Mg2Pt3Si in R-3m, No. 166 by LAK → density of states within about 0.4 eV of the Fermi energy 0.246 states/eV per atom
YAu3 in Pmmn, No. 59 by DFT-r2SCAN → unit-cell parameter a 5.015 Å, lattice constant b 6.203 Å, cell parameter along the c axis 5.102 Å, crystal density 14.22 g/cc, average nearest-neighbour interatomic distance 2.941 Å, average bond length from Y to its 12 closest atoms 3.045 Å
ScNi4Au in F-43m, No. 216 by DFT (LDA) → density of states within about 0.4 eV of the Fermi energy 1.082 states/eV per atom
(100) LaPdGeP surface in P4/nmm, No. 129, film 10.4 angstroms in thickness by DFT-r2SCAN → density of states within about 0.2 eV of the Fermi energy 0.568 states/eV per atom
La5Ru2Sn in Fmmm, No. 69, zirconium atom occupying a lanthanum lattice site (Zr_La) (4-fold site), on 1 of 20 sublattice sites by DFT-r2SCAN (remark: doubtful: it includes the strain energy of another functional's geometry) → substitution energy E_sub 0.56 eV
MgB in R-3m, No. 166 by DFT-r2SCAN → cell volume per atom 12.6 Å³ per atom
TiRhP in P-62m, (10-10) surface, 21.5 Å film by DFT-r2SCAN (remark: doubtful: it includes the strain energy of another functional's geometry) → E_surf 2.37 J m⁻²
Ni4AgAuSn8 in C2/m, No. 12 by SOGGA11 (remark: doubtful: it includes the strain energy of another functional's geometry) → Ni2AuSn4–Ni2AgSn4 mixing energy (R-3m endmembers as reference) 2.008 meV atom⁻¹
La2Ni3AuAs4 in P-4m2, No. 115, neutral nickel antisite on the gold site (Ni_Au), 40-atom cell, μ_i = μ_i(pure element) by DFT-PBEsol → formation energy E_f -0.83 eV
(11-20) TiHf2NbC4 surface in R3m, No. 160, film 4.8 angstroms in thickness by DFT-HSE06 → calculated band gap 0.00 eV
Cs2HgI4 in P21, Te substituting for I (site 3 of 4), 1 in 16 by DFT-r2SCAN → mean dopant–nearest-neighbour distance 2.703 Å, per-atom volume change ΔV/V_0 -2.576 %
Mg4IrPtIn2 in P-6m2, (11-20) surface, 4.6 Å film by DFT-r2SCAN → average nearest-neighbour interatomic distance 2.707 Å, slab thickness d between the centres of the outermost atoms 3.307 Å, shortest interatomic distance 2.646 Å
Cs2CaCl2I2 in I4/mmm, (100) surface, 10.8 Å film by PET-OMat-S (machine-learned potential) → E_surf 0.15 J m⁻²
HfTiSSe3, sheet by DFT-PBEsol → WF 5.38 eV
Cd4ZnSeTe4 in I-4m2, No. 119, gallium atom occupying a cadmium lattice site (Ga_Cd) (next to 4 Te), on 1 of 20 sublattice sites by DFT-HSE06 → calculated widest gap in the density of states around E_F 1.278 eV, calculated energy gap between occupied and unoccupied states 0.000 eV
TiWMn4 in F-43m, No. 216, neutral titanium monovacancy (V_Ti), 24-atom cell, μ_i = μ_i(pure element) by MACE-MPA-0 (machine-learned potential) → formation energy E_f 3.95 eV
(100) Ti2Pd3 surface in Cmcm, No. 63, film 7.0 angstroms in thickness by DFT-r2SCAN → density of states within about 0.2 eV of the Fermi energy 1.074 states/eV per atom
Na2CdSiSe3S in Cm, No. 8 by HSEsol → electron band mass 0.22 m_0
(110) ScPtAgIn surface in F-43m, No. 216, film 4.7 angstroms in thickness by DFT-r2SCAN → WF 4.16 eV
ZrTiTaGe2 in Cmmm by DFT-PBEsol → calculated band gap 0.00 eV
SnN2 in Pa-3, (001) surface, 5.1 Å film by DFT-HSE06 → ionization potential (IP) 4.63 eV
stannite Cu2HgSnTe4, palladium atom occupying a tin lattice site (Pd_Sn), on 1 of 4 sublattice sites by BLYP (remark: doubtful: it includes the strain energy of another functional's geometry) → substitution energy E_sub 0.92 eV
Li2TlI3 in P-4m2, No. 115, cadmium atom occupying a thallium lattice site (Cd_Tl), on 1 of 4 sublattice sites by DFT-r2SCAN → substitution energy E_sub 1.67 eV
Tl3Cd2I7 in Pbam, No. 55 by DFT-HSE06 → calculated band gap 2.32 eV
TiMo2Al2, (100) film, about 10 Å thick (on the ordered crystal's own axes), with Ge for the outermost Al by DFT-HSE06 → calculated band gap 0.00 eV
Pt4PdZn5 in P4/mmm, No. 123 by PET-MAD-S 1.6 (machine-learned potential) → K_0 167 GPa
BaIn2O4 in I41/amd, No. 141, nitrogen atom occupying an oxygen lattice site (N_O), on 1 of 16 sublattice sites by DFT-PBEsol → substitution energy E_sub 4.74 eV
Rb2NaMnF6 in I4/mmm by DFT-r2SCAN → largest local spin magnetic moment μ_spin 3.435 μ_B
CaV4O10 in Pm, Ti substituting for V (site 2 of 4), 1 in 8 by PBEsol+DMFT (remark: doubtful: differences from other cells or methods may come from unequal k-meshes, smearings or other settings) → largest persistent d-electron local moment in the paramagnet 0.835 μ_B, largest equal-time local magnetic moment of any d shell 1.589 μ_B
TiGeO4 in Pmc21, No. 26, nitrogen atom occupying an oxygen lattice site (N_O) (next to 2 Ge and 1 Ti), on 1 of 16 sublattice sites by r2SCAN50 (remark: doubtful) → calculated widest gap in the density of states around E_F 6.585 eV
KPbBi in P63mc by DFT-PBEsol → cell volume per atom 38.8 Å³ per atom
(010) Ba2PdPH surface in P21/m, No. 11, film 8.8 angstroms in thickness by DFT-r2SCAN → E_surf 0.52 J m⁻²